{"compound": "free-standing HfO2 slab (parent phase: polar orthorhombic Pca21, orientation: (111), cation layers: 10)", "system": "polar axis c, with 1 × (OH⁻ added on the positive face and H⁺ added on the negative face) per 45 Å² cell", "method": "PBEsol on r2SCAN+rVV10 geometries", "remark": "not checked against measurements; sensitive to the arrangement of H", "vacuum level at the polarization's positive face minus that at its negative face [eV]": 0.76}